* silicon (001) (clean, 2x1 reconstruction), band of the twist of SiH2 bonded to Cl and Si (one mode per cell) at the reacting site after the step SiH3Cl(g) → SiH2Cl* + H* (at the two atoms of one dimer (bare Si and bare Si)), 2.4 nm² per periodic cell: PBEsol (remark: the product may have lower forms) ω_harm 642 cm^-1
* SiO2(101) (α-cristobalite, 4.9 single silanols/nm²), band of the symmetric C-H stretch of CH3 bonded to N (2 modes per cell) at the reacting site after the step O-Hf(C5H5)(NMe2)2* → O-HfH(C5H5)(NMe2)* + MeN=CH2 (earlier: HfCp(NMe2)3 binds at O-H and loses NMe2 as HNMe2), 1.6 nm² per periodic cell: rev-vdW-DF2 (remark: such values missed their lab check in r2SCAN+rVV10; the product may have lower forms) intensity-weighted band center in the harmonic approximation 2880 cm^-1